Simulation summary

| Formula | Space group | Case | Method | Remark | Result |
|---|---|---|---|---|---|
| Sn2GeSe6 | P-31m | - | LDA | doubtful: the gap is so narrow that the bands may be inverted | hole mass (harmonic mean over directions) 0.378 m_e |
| Sn3Ge2SiN8 | Pm | -1.5% uniaxial strain along [100] | RPBE | doubtful | hole mass (harmonic mean over directions) 1.775 m_e |
| GeSi2N4 | Pm | -1% biaxial strain in the (001) plane | GFN1-xTB (tight binding) | - | hole mass (harmonic mean over directions) 1.930 m_e; energy relative to the unstrained cell 2.292 meV/atom; mean in-plane stress, positive in tension -3.126 GPa |
| WMo3S3Se5 | P3m1 | - | GFN1-xTB (tight binding) | - | hole mass (harmonic mean over directions) 1.151 m_e |
| La2O2Se | P-3m1 | - | PBEsol | - | hole mass (harmonic mean over directions) 0.952 m_e |
| GeBi3SbTe7 | P3m1 | +2.4% uniaxial strain along [11-20] | rev-vdW-DF2 | doubtful: the gap is so narrow that the bands may be inverted | hole mass (harmonic mean over directions) 0.067 m_e |
| cubic KBH4 | F-43m | +2% uniaxial strain along [110], other dimensions held | r2SCAN | - | hole mass (harmonic mean over directions) 1.592 m_e; energy relative to the unstrained cell 0.274 meV/atom; uniaxial stress, positive in tension 0.572 GPa |
| CsRbMg2I6 | P-6m2 | - | PBE | - | hole mass (harmonic mean over directions) 1.051 m_e |